We ran r2SCAN on MnVS3 (R-3) and found that its mass per unit volume is 3.79 g/cm3, its energy relative to competing phases is 46 meV/atom, its cohesive energy (E_coh) is 4.39 eV/atom and its DOS(E_F) is 0.40 per eV per atom.